First-principles data

formula  space group  method  remark  ΔE_f [eV/atom]
Bi4SeTe5  Imm2  OFR2  doubtful: it includes the strain energy of another functional's geometry  -0.08
Hf2TaNb3W2Si4  Pm  GGA-PBEsol  -  -0.55
YMn2Si  R3m  HSE  doubtful: it includes the strain energy of another functional's geometry  0.53
SrCaRuCuO6  R3  GGA-PBEsol  -  -1.77